Calculated properties

TlPuVCl6 in P-31c
functional: r2SCAN+U
distance to the convex hull: 38 meV atom⁻¹
ρ$_{calc}$: 4.21 g cm⁻³